## Zr$_4$TiIn$_5$ (P4/mmm), (110) slab, 4.4 Å film
r2SCAN+SOC results
WF: 3.96 eV

## HfZr$_2$S$_6$, Ta incorporated on the Hf sublattice (TaHf) in a sheet, 1 in 4
DFT-LDA results
remark: doubtful: the k-mesh, or the interpolation on it, may be too coarse
net μ$_{spin}$ per cell: 0.009 Bohr magnetons
maximum atom-resolved spin moment: 0.001 Bohr magnetons

## Ru$_3$IrCo$_3$ (P3m1)
PBEsol+DMFT results
maximum long-time d-shell magnetic moment in the paramagnetic phase: 0.956 Bohr magnetons
largest instantaneous d-shell magnetic moment: 1.690 Bohr magnetons

## MgZnBi, atomically thin sheet
PBEsol+SOC results
WF: 3.96 eV

## NaLi2Ba3SbBi2 (Amm2)
BEEF-vdW results
volume: 35.2 Å^3/atom

## SnGe$_6$Si (I$\bar{4}$)
DFT (PBEsol) results
median photon energy hν for optical transitions: 2.495 eV

## Ba$_2$SH$_2$ (P$\bar{3}$m1), As incorporated on the S sublattice (AsS), 1 in 6
DFT-LDA results
remark: doubtful: it includes the strain energy of another functional's geometry
ΔE$_{sub}$: 3.53 eV

## YHOS (P21/m), (010) surface, 3.9 Å film
HSE06 hybrid DFT results
VBM depth below vacuum: 5.73 eV

## LaRh$_4$In$_6$ (I$\bar{4}$2m)
BEEF-vdW results
calculated bandgap: 0.00 eV

## CoPt$_2$ (I4$_1$/amd), (110) slab, 8.0 Å film
DFT (PBEsol) results
average nearest-neighbor distance: 2.543 Å
extent of the slab's atomic coordinates along the surface normal: 6.538 Å
shortest interatomic distance d$_{min}$: 2.470 Å

## AgIn$_4$SbSe$_8$ (R3m)
vdW-DF2 results
mean density of states in a window of roughly ±0.4 eV centred on E$_F$: 0.174 states/eV per atom

## La$_3$AuAl$_3$Si$_2$ (P$\bar{6}$2m), (10$\bar{1}$0) slab, 12.5 Å film
HSE06 hybrid DFT results
mean density of states in a window of roughly ±0.2 eV centred on E$_F$: 0.315 states/eV per atom

## IrRh$_6$Zn (P4/mmm)
HSE06 hybrid DFT results
mean density of states in a window of roughly ±0.4 eV centred on E$_F$: 0.608 states/eV per atom

## CsAuTeSe2 (C2/c), neutral gold-on-tellurium antisite defect, calculated in a cell of 30 atoms
DFT (PBEsol) results
calculated max. energy gap near E$_F$: 0.611 eV
calculated HOMO-LUMO energy gap ΔE$_{HL}$: 0.000 eV

## Ta$_5$Mo$_4$Ni (P4/mmm), (101) slab, 9.4 Å film
EAM (force field) results
surface energy σ: 2.56 J/m2

## Zr$_2$AuAg (I4/mmm), Zn incorporated on the Ag sublattice (ZnAg), 1 in 8
r2SCAN meta-GGA results
mean density of states in a window of roughly ±0.4 eV centred on E$_F$: 0.935 states/eV per atom